Simulation summary

1. In7As3Sb4 (C2/m, no. 12), Si-on-In substitution (Si_In) (next to 1 As and 5 Sb), site fraction 1/21: DFT-HSE06 (remark: doubtful: the cells may differ in a second way, such as a distortion that only some of them made, so their differences needn't come from the stated change) density of states within about 0.4 eV of the Fermi energy 0.383 states/eV per atom
2. manganese silver sulfide (MnAg3S4) (I-42m, no. 121), (100) surface plane, 5.6 Å thick layer: DFT (LDA) valence band maximum below the vacuum level 5.28 eV
3. Zn4BeS3Te2 (R3m, no. 160): PET-OMat-S (machine-learned potential) frequency of the lowest Γ-point optical mode (negative values denote imaginary frequencies) 32.46 cm⁻¹
4. HgCd2STe2 (I-4m2, no. 119): DFT-r2SCAN C44 20.40 GPa, isotropic Poisson ratio (VRH) 0.356, longitudinal acoustic velocity (polycrystalline average) 3.252 km/s, speed of sound (shear waves, polycrystal) 1.536 km/s, Debye temperature from elastic constants 162.4 K
5. Au8InSn2 (C2/m), (100) surface, 14.7 Å film: DFT-HSE06 (remark: doubtful: it includes the strain energy of another functional's geometry) specific surface energy 0.50 J/m²
6. intermetallic Sc2RhZn (Fm-3m, no. 225), (110) surface plane, 4.6 Å thick layer: DFT-HSE06 electron work function 3.37 eV
7. intermetallic Ni3Cu (C2/m, no. 12), (010) surface plane, 7.4 Å thick layer: DFT-HSE06 (remark: doubtful: the run may have ended in a false, metastable or unconverged electronic or spin state) total magnetic moment per atom 0.74 μ_B/atom
8. GaAl4N2As3 (R3m), (11-20) surface, 3.7 Å film: DFT-HSE06 (remark: doubtful: the cells may differ in a second way, such as a distortion that only some of them made, so their differences needn't come from the stated change) E_vac − E_CBM 3.36 eV
9. intermetallic MnRh6Al5 (Cmmm, no. 65), (010) surface plane, 18.9 Å thick layer: DFT-r2SCAN specific surface energy 2.18 J/m²
10. CaPdAu (C2/m), neutral Pd vacancy, 36-atom cell: DFT-PBEsol density of states within about 0.4 eV of the Fermi energy 0.369 states/eV per atom
11. Bi2SSeI2 (Pm, no. 6): HSEsol conduction-band effective mass 0.27 mₑ
12. magnesium mercury zinc telluride (Mg3Hg2ZnTe6) (P3m1, no. 156), As-on-Te substitution (As_Te) (next to 4 Hg), site fraction 1/18: DFT-HSE06 theoretical maximum gap around the Fermi energy 0.837 eV, theoretical gap between the highest occupied and lowest unoccupied levels 0.000 eV
13. zirconium tantalum vanadium germanide (ZrTaV2Ge2) (P4mm, no. 99): DFT-r2SCAN density of states within about 0.4 eV of the Fermi energy 0.446 states/eV per atom
14. scandium gallium nitride (Sc6Ga2N) (Fm-3m, no. 225), (111) surface plane, 15.0 Å thick layer: DFT-PBEsol density of states within about 0.2 eV of the Fermi energy 0.989 states/eV per atom
15. stibnite Sb2S3 (Pnma, no. 62), sheet, thickness 1 layer: rev-vdW-DF2 E_vac − E_CBM 4.45 eV
16. NbRuC (P4/nmm): DFT-PBEsol bulk modulus B 294 GPa
17. 4Hb-TaSe2 (P63/mmc, no. 194), Au-on-Ta substitution (Au_Ta) (site 1 of 2), dopant: Au, 25%: HSE12s density of states within about 0.4 eV of the Fermi energy 0.548 states/eV per atom
18. barium palladium phosphide (BaPdP) (I41md, no. 109), (100) surface plane, 6.6 Å thick layer: DFT-r2SCAN electron work function 3.11 eV
19. intermetallic WMoCr (P3m1, no. 156), (11-20) surface plane, 8.6 Å thick layer: DFT-PBEsol electron work function 4.84 eV
20. In6ZnGeN8 (Pm, no. 6), neutral In vacancy defect (Vac_In) (site 6 of 6), supercell size: 32 atoms, reference: pure elements: PET-OMat-S+D3(BJ) (machine-learned potential) formation energy 6.12 eV
21. Sc2ZrIn, (100) film, about 13 Å thick ({110} on the underlying tetragonal axes), with Er for the outermost Sc: DFT-PBEsol density of states within about 0.2 eV of the Fermi energy 2.172 states/eV per atom, spin polarization around the Fermi energy -43.86 %
22. intermetallic BaMgAu, (101) film, thickness t ≈ 12 Å (ordered-cell indices), Cu substitution at the outermost Au sites: DFT-r2SCAN density of states within about 0.2 eV of the Fermi energy 0.739 states/eV per atom
23. cesium manganese selenide (Cs2MnSe2) (Ibam, no. 72): DFT-r2SCAN (remark: not the ground state) largest local magnetic moment (spin contribution) 4.450 μ_B
24. Fr2AgAuCl6 (I4/mmm), (100) surface, 14.5 Å film: DFT-PBEsol E_vac − E_CBM 5.15 eV
25. TaRhP (Pnma), (001) surface, 3.6 Å film: DFT-r2SCAN theoretical band-gap energy 0.00 eV; vs experimental value: bulk TaRhP (C37 (Co2Si type), Pnma): band gap 0 eV (a metal, no gap)
26. intermetallic Fe2PdNi (I4/mmm, no. 139), (100) surface plane, 3.6 Å thick layer: HSEsol electron work function 4.42 eV
27. indium aluminum antimonide (InAl2Sb3) (Imm2, no. 44), (010) surface plane, 20.0 Å thick layer: DFT-r2SCAN specific surface energy 0.64 J/m²
28. RhCo3Pt2 (P-3m1): SOGGA total magnetic moment per atom 1.14 μ_B/atom
29. FrK2Ag3Bi2 (R-3m): DFT-r2SCAN heat of formation -0.34 eV atom⁻¹
30. intermetallic Mg14NiSn (Amm2, no. 38), neutral Mg vacancy defect (Vac_Mg) (site 1 of 7), supercell size: 32 atoms, reference: pure elements: TPSS (remark: doubtful: it includes the strain energy of another functional's geometry) formation energy 0.90 eV
31. yttrium ruthenium antimonide (Y6RuSb2) (P-62m, no. 189), neutral Y vacancy defect (Vac_Y) (11-fold site), 27-atom host supercell: DFT-PBEsol density of states within about 0.4 eV of the Fermi energy 0.979 states/eV per atom
32. Pd6CuAl2 (Fmmm), (100) surface, 8.0 Å film: DFT-HSE06 density of states within about 0.2 eV of the Fermi energy 0.235 states/eV per atom